DFT results

Hf3NTi [C2/m] | DFT-r2SCAN | ρ 11.35 g/cc | formation energy with respect to competing phases 54 meV per atom | cohesion energy 6.53 eV atom⁻¹ | DOS at E_F 0.47 per eV per atom
BC4MoTi4 [I4/m] | DFT-r2SCAN | ρ 5.58 g/cc | cohesion energy 6.89 eV atom⁻¹ | DOS at E_F 0.286 per eV per atom
BaKO4P [Pnma] | r2SCAN+rVV10 | ρ 4.21 g/cc | formation energy with respect to competing phases -30 meV per atom | cohesion energy 5.53 eV atom⁻¹; vs expt.: BaKO4P (Pnma): density = 4.14 g/cm³ (Eu-doped)
Ba3CdNb2O9 [P-3m1] | DFT-r2SCAN | ρ 6.49 g/cc | formation energy with respect to competing phases -40 meV per atom | cohesion energy 6.01 eV atom⁻¹
δ-H2Ti [Fm-3m], non-spin-polarized | DFT-r2SCAN | ρ 3.88 g/cc | cohesion energy 3.66 eV atom⁻¹ | DOS at E_F 0.658 per eV per atom; vs expt.: H2Ti (fcc, Fm-3m): density = 3.752 g/cm³; H2Ti (phase not stated): cohesive energy = 3.59 eV per atom
Sc2Se2Te [Immm] | r2SCAN+rVV10 | ρ 4.68 g/cc | formation energy with respect to competing phases 33 meV per atom | cohesion energy 5.02 eV atom⁻¹
LaNi2Ga3 [P6/mmm] | DFT-r2SCAN | ρ 7.83 g/cc | formation energy with respect to competing phases 44 meV per atom | cohesion energy 4.19 eV atom⁻¹ | DOS at E_F 0.54 per eV per atom
Fe12GeNb12Si23 [Pm], non-spin-polarized | DFT-r2SCAN | ρ 6.64 g/cc | cohesion energy 5.55 eV atom⁻¹ | DOS at E_F 0.559 per eV per atom
Cs4O3Zn [P2_1/c] | DFT-r2SCAN | ρ 5.05 g/cc | formation energy with respect to competing phases -24 meV per atom | cohesion energy 2.93 eV atom⁻¹
O4RuTa [C2/m], non-spin-polarized | DFT-r2SCAN | ρ 8.58 g/cc | cohesion energy 6.39 eV atom⁻¹ | DOS at E_F 0.532 per eV per atom
BiDyTe3 [R3m] | r2SCAN+rVV10 | ρ 7.29 g/cc | formation energy with respect to competing phases 25 meV per atom
GaLaTe2 [Cmcm] | DFT-r2SCAN | ρ 5.77 g/cc | formation energy with respect to competing phases 41 meV per atom | cohesion energy 4.08 eV atom⁻¹ | DOS at E_F 0.08 per eV per atom
AgCrP2Se6 [C2] | r2SCAN+rVV10 | ρ 4.95 g/cc | formation energy with respect to competing phases -42 meV per atom | cohesion energy 3.37 eV atom⁻¹
layered perovskite Nb2O7Sr2 [Cmc2_1] | DFT-r2SCAN | ρ 5.14 g/cc | formation energy with respect to competing phases -9 meV per atom | cohesion energy 6.49 eV atom⁻¹; vs expt.: density = 5.1 g/cm³ (X-ray density)
AgCuHgS4Si [Pc] | DFT-r2SCAN | ρ 5.30 g/cc | formation energy with respect to competing phases 3 meV per atom | cohesion energy 3.41 eV atom⁻¹
CaO12Sr3Ti4 [Pm] | DFT-r2SCAN | ρ 4.83 g/cc | formation energy with respect to competing phases 10 meV per atom | cohesion energy 6.46 eV atom⁻¹
ThNF [R-3m] | DFT-r2SCAN | ρ 9.34 g/cc | formation energy with respect to competing phases -121 meV per atom | cohesion energy 7.00 eV atom⁻¹
F2Ge [P2_12_12_1], non-spin-polarized | DFT-r2SCAN | ρ 3.75 g/cc | cohesion energy 4.05 eV atom⁻¹; vs expt.: F2Ge (P212121): cohesive energy = 4.19 eV per atom (heats of formation); F2Ge (orthorhombic, P212121): density = 3.64 g/cm³ (298 K)
Pt11AlGe24 [P2/m] | DFT-r2SCAN | ρ 10.16 g/cc | formation energy with respect to competing phases 64 meV per atom | cohesion energy 4.70 eV atom⁻¹ | DOS at E_F 0.30 per eV per atom
O12Pu6U [R-3] | DFT-r2SCAN | ρ 10.87 g/cc | formation energy with respect to competing phases -33 meV per atom | cohesion energy 6.68 eV atom⁻¹ | DOS at E_F 0.90 per eV per atom
Ba4Hf3S10 [I4/mmm] | r2SCAN+rVV10 | ρ 5.35 g/cc | formation energy with respect to competing phases 10 meV per atom | cohesion energy 5.71 eV atom⁻¹
NiSn3Sr [I4mm] | DFT-PBEsol | ρ 6.97 g/cc | formation energy with respect to competing phases -21 meV per atom | DOS at E_F 0.36 per eV per atom
BaO8V3 [P2_1/m] | r2SCAN+U+rVV10 | ρ 4.38 g/cc | formation energy with respect to competing phases -21 meV per atom
Ti6Al7 [P4/m] | DFT-r2SCAN | ρ 3.80 g/cc | formation energy with respect to competing phases 7 meV per atom | cohesion energy 4.54 eV atom⁻¹ | DOS at E_F 0.65 per eV per atom